crystal	system	method	remark	result
InGaZnO4 (amorphous, quench rate = 270 K/ps)	O atom (bonded to 1 In and 2 Zn; 2.90 Å from the defect) at an O vacancy holding one H (charge -1; as H on metal; the missing O was bonded to 1 In, 1 Ga and 2 Zn; nearest metals Ga at 1.9 Å, Zn at 2.1 Å, In at 2.3 Å, Ga at 2.4 Å and Zn at 2.5 Å)	r2SCAN	such values missed their lab check; a learned potential made the glass; metals trap two of the electrons, and in HSE06 such forms are almost never as stable as charge +1	NQCC C_Q for ¹⁷O 2.52 MHz; quadrupole asymmetry parameter η 0.73
amorphous mixed oxide of indium, gallium and zinc in the atomic proportions 5:1:6	O atom (bonded to 3 In and 1 Zn; 2.90 Å from the defect) at interstitial H (charge +1; as a hydroxyl; nearest metals In at 2.5 Å, In at 2.7 Å, In at 2.7 Å, Zn at 2.8 Å and Zn at 3.0 Å)	HSE06 on r2SCAN geometries	such values missed their lab check; a learned potential made the glass	NQCC C_Q for ¹⁷O 3.36 MHz
a-InZnO (In:Zn = 1:1)	O atom (bonded to 1 In and 3 Zn; 3.69 Å from the defect) at interstitial H (charge +1; as a hydroxyl; nearest metals Zn at 2.4 Å, Zn at 2.6 Å, In at 2.6 Å, In at 2.8 Å and In at 3.0 Å)	r2SCAN	such values missed their lab check; a learned potential made the glass	NQCC C_Q for ¹⁷O -1.73 MHz; quadrupole asymmetry parameter η 0.75
amorphous mixed oxide of indium, gallium and zinc in the atomic proportions 1:3:2	O atom (neighbours Ga at 1.90 Å (which has 5 O), Ga at 1.94 Å (4 O), Zn at 2.18 Å (4 O), In at 2.25 Å (5 O); 1.91 Å from the defect) at an O vacancy (charge +2; the missing O was bonded to 3 Ga; nearest metals Ga at 1.9 Å, Ga at 1.9 Å, Ga at 2.4 Å, Zn at 2.7 Å and Zn at 3.1 Å)	LAK on r2SCAN geometries	such values missed their lab check; a learned potential made the glass	NQCC C_Q for ¹⁷O 2.53 MHz; quadrupole asymmetry parameter η 0.58
amorphous mixed oxide of indium, gallium and zinc in the atomic proportions 1:3:6	O atom (bonded to 1 In, 1 Ga and 2 Zn; 2.42 Å from the defect) at interstitial H (charge -1; as H on metal; nearest metals Zn at 1.6 Å, Zn at 1.7 Å, Ga at 2.3 Å, Zn at 2.8 Å and In at 3.1 Å)	r2SCAN	such values missed their lab check; a learned potential made the glass; usually not the lowest form at this charge	NQCC C_Q for ¹⁷O -2.60 MHz; quadrupole asymmetry parameter η 0.71
amorphous mixed oxide of indium, gallium and zinc in the atomic proportions 4:2:3	O atom (bonded to 1 In, 2 Ga and 1 Zn; 2.83 Å from the defect) at an O vacancy holding one H (charge +1; as H on metal; the missing O was bonded to 2 In and 1 Ga; nearest metals Ga at 1.6 Å, In at 2.1 Å, In at 2.9 Å, In at 3.1 Å and Ga at 3.2 Å)	LAK on r2SCAN geometries	such values missed their lab check; a learned potential made the glass; the sign means little, as η is near 1	NQCC C_Q for ¹⁷O 3.48 MHz
amorphous mixed oxide of indium, gallium and zinc in the atomic proportions 3:1:2	O atom (bonded to 1 In, 1 Ga and 2 Zn at 1.97 to 2.17 Å), pristine structure from quench run 2	r2SCAN	such values missed their lab check; a learned potential made the glass	NQCC C_Q for ¹⁷O -2.95 MHz; quadrupole asymmetry parameter η 0.80
a-GaZnO (Ga:Zn = 1:1)	O atom (bonded to 1 Ga and 2 Zn; 3.27 Å from the defect) at an O vacancy holding one H (charge -1; as H on metal; the missing O was bonded to 2 Ga and 2 Zn; nearest metals Ga at 1.3 Å, Zn at 1.8 Å, Zn at 2.1 Å, Zn at 3.2 Å and Zn at 3.4 Å)	r2SCAN	such values missed their lab check; a learned potential made the glass; metals trap two of the electrons, and in HSE06 such forms are almost never as stable as charge +1	NQCC C_Q for ¹⁷O 4.04 MHz; quadrupole asymmetry parameter η 0.41
amorphous Ga2O3	O atom (bonded to 3 Ga; 2.76 Å from the defect) at an O vacancy holding two H (charge +2; as one H on metal and a hydroxyl; the missing O was bonded to 4 Ga; nearest metals Ga at 1.8 Å, Ga at 2.1 Å, Ga at 2.2 Å, Ga at 2.4 Å and Ga at 3.3 Å)	LAK on r2SCAN geometries	such values missed their lab check; a learned potential made the glass	NQCC C_Q for ¹⁷O 6.41 MHz
amorphous mixed oxide of indium, gallium and zinc in the atomic proportions 1:4:1	O atom (bonded to 3 Ga; 1.96 Å from the defect) at an O vacancy (charge +2; the missing O was bonded to 3 Ga; nearest metals Ga at 1.8 Å, Ga at 2.1 Å, Ga at 2.3 Å, In at 2.8 Å and Ga at 3.3 Å)	LAK on r2SCAN geometries	such values missed their lab check; a learned potential made the glass; includes a lasting rearrangement of the glass	NQCC C_Q for ¹⁷O 5.16 MHz
amorphous Ga-Zn oxide (Ga:Zn = 5:1)	O atom (of a hydroxyl; neighbours Ga at 1.82 Å (which has 4 O), Ga at 1.97 Å (6 O); H at 0.979 Å; 0.98 Å from the defect) at interstitial H (charge +1; as a hydroxyl; nearest metals Ga at 2.3 Å, Ga at 2.4 Å, Ga at 2.5 Å, Ga at 2.5 Å and Ga at 3.1 Å)	HSE06 on r2SCAN geometries	such values missed their lab check; a learned potential made the glass	NQCC C_Q for ¹⁷O -5.95 MHz; quadrupole asymmetry parameter η 0.80
amorphous mixed oxide of indium, gallium and zinc in the atomic proportions 2:2:1	O atom (bonded to 3 In and 1 Zn; 3.46 Å from the defect) at interstitial H (charge -1; as a hydroxyl; nearest metals Zn at 2.6 Å, In at 2.7 Å, In at 2.8 Å, In at 3.0 Å and Ga at 3.2 Å)	LAK on r2SCAN geometries	such values missed their lab check; a learned potential made the glass; metals trap two of the electrons, and in HSE06 such forms are almost never as stable as charge +1; includes a lasting rearrangement of the glass	NQCC C_Q for ¹⁷O -3.38 MHz
amorphous mixed oxide of indium, gallium and zinc in the atomic proportions 2:1:1	O atom (bonded to 3 In and 1 Zn; 3.23 Å from the defect) at an O vacancy holding one H (charge +1; as H on metal; the missing O was bonded to 1 In and 2 Ga; nearest metals In at 1.9 Å, Ga at 2.4 Å, Ga at 2.7 Å, Zn at 3.2 Å and Zn at 3.3 Å)	HSE06 on r2SCAN geometries	such values missed their lab check; a learned potential made the glass	NQCC C_Q for ¹⁷O 1.46 MHz